Relaxed structures from a DFT study of one Al atom on free-standing pristine monolayer 1T-ZrS2

They can include metastable forms and reference structures, such as a clean host or a free molecule. Learned potentials proposed many of the starting structures, and made any amorphous part.

A slab (32 S and 16 Zr atoms), relaxed in r2SCAN+rVV10:
48
Lattice="14.7135 0 0 -7.3568 12.7423 0 0 0 17" pbc="T T F"
S 0.88 2.633 7.058
S 4.559 2.634 7.06
S 8.238 2.634 7.06
S 11.914 2.634 7.061
S -0.96 5.82 7.061
S 2.72 5.819 7.06
S 6.398 5.82 7.062
S 10.076 5.819 7.062
S -2.798 9.005 7.061
S 0.88 9.005 7.061
S 4.559 9.004 7.061
S 8.237 9.005 7.062
S -4.637 12.19 7.062
S -0.959 12.19 7.06
S 2.719 12.191 7.062
S 6.398 12.189 7.06
Zr 2.719 1.572 8.496
Zr 6.398 1.572 8.5
Zr 10.075 1.573 8.5
Zr 13.754 1.572 8.499
Zr 0.881 4.759 8.499
Zr 4.558 4.758 8.5
Zr 8.237 4.758 8.501
Zr 11.915 4.758 8.501
Zr -0.96 7.943 8.501
Zr 2.72 7.945 8.501
Zr 6.399 7.943 8.502
Zr 10.076 7.945 8.5
Zr -2.797 11.13 8.502
Zr 0.88 11.129 8.499
Zr 4.559 11.129 8.5
Zr 8.237 11.129 8.502
S 0.88 0.511 9.938
S 4.558 0.511 9.939
S 8.237 0.51 9.94
S 11.916 0.51 9.939
S -0.959 3.695 9.938
S 2.719 3.696 9.938
S 6.397 3.695 9.939
S 10.076 3.696 9.94
S -2.798 6.881 9.941
S 0.88 6.881 9.939
S 4.558 6.881 9.94
S 8.237 6.881 9.942
S -4.638 10.067 9.94
S -0.959 10.068 9.94
S 2.719 10.067 9.94
S 6.397 10.068 9.94
